Simulation summary

W12TaMo in #2 by PBE (remark: doubtful: it includes the strain energy of another functional's geometry) → alloy formation enthalpy from the C2/m parent compounds W6Mo and W6Ta -10.66 meV per atom